Calculated properties

| Crystal | Symmetry | Method | Remark | Directionally averaged hole effective mass (harmonic mean) [m_0] |
|---|---|---|---|---|
| Be2YN2Cl | P-6m2, No. 187 | DFT-LDA | doubtful | 1.162 |